[r2SCAN meta-GGA] HgNCl in No. 14, under 4 GPa pressure: effective mass of electrons = 0.42 m_0
[DFT (PBE)] TaNb3Bi4 in No. 25, -1% uniaxial strain parallel to [001]: longest Bi–neighbour distance in the first coordination sphere = 2.898 Å, average Poisson strain = 0.303 %
[DFT (PBE)] YHf2Nb in Pmm2: V/N = 23.1 Å3/atom
[DFT (PBEsol)] InGaSc2N4 in No. 156, 30% unlike-species pairs, P3m1 ordering: energy relative to the P3m1 ordering with 20% unlike pairs = 3.423 meV/atom